With r2SCAN+rVV10, we obtain for tetragonal MgNaRbTe$_{2}$ (space group I$\bar{4}$m2) a formation enthalpy of -1.13 eV per atom. With r2SCAN, we obtain for MoPd4Ag (space group Pmmm, orthorhombic) a formation enthalpy of -0.07 eV per atom. Calculations on rhombohedral AuCuO$_{2}$ (space group R$\bar{3}$m) with r2SCAN yield a formation enthalpy of -0.49 eV per atom. Calculations on MnPd8Sn2 (space group Immm) with r2SCAN yield a formation enthalpy of -0.44 eV per atom. With r2SCAN, we obtain for cubic CoHfRhSn (space group F$\bar{4}$3m) a formation enthalpy of -0.62 eV per atom. With r2SCAN, we obtain for hexagonal AlBiC$_{2}$Sc$_{4}$ (space group P$\bar{6}$m2) a formation enthalpy of -0.65 eV per atom. With r2SCAN, we obtain for rhombohedral NpO$_{7}$Pa$_{2}$ (space group R$\bar{3}$m) a formation enthalpy of -3.80 eV per atom. Calculations on monoclinic Na$_{2}$NpO$_{6}$Sr$_{3}$ (space group C2/m) with r2SCAN yield a formation enthalpy of -2.79 eV per atom. With r2SCAN, we obtain for Ag3Zn13 (space group Amm2) a formation enthalpy of 0.01 eV per atom. With r2SCAN, we obtain for Mn3NiRh4 (space group Pmmm) a formation enthalpy of -0.30 eV per atom. Calculations on Bi4Te2O9Br2 (space group P4mm) with r2SCAN+rVV10 yield a formation enthalpy of -1.26 eV per atom. With r2SCAN, we obtain for monoclinic AuSrZn (space group C2/m) a formation enthalpy of -0.58 eV per atom. Calculations on orthorhombic BaBiSn$_{2}$Sr (space group Imm2) with r2SCAN+rVV10 yield a formation enthalpy of -0.75 eV per atom. With r2SCAN, we obtain for tetragonal Al$_{3}$Mn (space group I4/mmm) a formation enthalpy of -0.22 eV per atom. In experiments on Al3Mn (phase not stated), the formation enthalpy is -15.3 kcal/mol (298 K). Calculations on rhombohedral Co(NH$_{3}$)$_{3}$(CN)$_{3}$ (space group R$\bar{3}$) with r2SCAN+rVV10 yield a formation enthalpy of -0.19 eV per atom. With r2SCAN+rVV10, we obtain for C16H12ClFO3S (space group P-1) a formation enthalpy of -0.23 eV per atom. With r2SCAN, we obtain for tetragonal Mo$_{6}$TaV (space group P4/mmm) a formation enthalpy of -0.10 eV per atom. With r2SCAN, we obtain for orthorhombic Sn$_{3}$Sr$_{3}$Zn$_{2}$ (space group Cmcm) a formation enthalpy of -0.61 eV per atom. With r2SCAN, we obtain for rhombohedral Mg$_{2}$Rh$_{3}$Zr$_{2}$ (space group R$\bar{3}$m) a formation enthalpy of -0.69 eV per atom. With r2SCAN+rVV10, we obtain for BiCdSe2Br (space group Pnma) a formation enthalpy of -0.69 eV per atom. Calculations on cubic NdP$_{12}$Ru$_{4}$ (space group Im$\bar{3}$) with r2SCAN yield a formation enthalpy of -0.74 eV per atom. With r2SCAN, we obtain for hexagonal AuBaIn (space group P$\bar{6}$m2) a formation enthalpy of -0.69 eV per atom. With r2SCAN+U, we obtain for triclinic CuGe$_{4}$Ni$_{2}$O$_{12}$ (space group P$\bar{1}$) a formation enthalpy of -1.43 eV per atom. Calculations on Ca2LaPt (space group Cmcm) with r2SCAN yield a formation enthalpy of -0.64 eV per atom. With r2SCAN+U, we obtain for tetragonal Am$_{2}$O$_{6}$TiZr (space group I4/m) a formation enthalpy of -3.41 eV per atom. Calculations on tetragonal AlBa$_{4}$Mg$_{3}$ (space group P4/mmm) with r2SCAN yield a formation enthalpy of -0.06 eV per atom. With r2SCAN, we obtain for cubic GaIrLi$_{2}$ (space group F$\bar{4}$3m) a formation enthalpy of -0.45 eV per atom. Calculations on tetragonal Cs$_{2}$NpSe$_{4}$ (space group I4/mmm) with r2SCAN+rVV10 yield a formation enthalpy of -1.29 eV per atom. With r2SCAN+U, we obtain for monoclinic F$_{7}$Fe$_{4}$O (space group P2$_{1}$) a formation enthalpy of -2.40 eV per atom. With r2SCAN+rVV10, we obtain for Y4Te3 (space group I-43d) a formation enthalpy of -1.28 eV per atom. Calculations on YHfGa3 (space group Cmcm) with r2SCAN yield a formation enthalpy of -0.66 eV per atom. Calculations on orthorhombic C$_{9}$H$_{7}$FN$_{2}$O (space group P2$_{1}$2$_{1}$2$_{1}$) with r2SCAN+rVV10 yield a formation enthalpy of -0.20 eV per atom.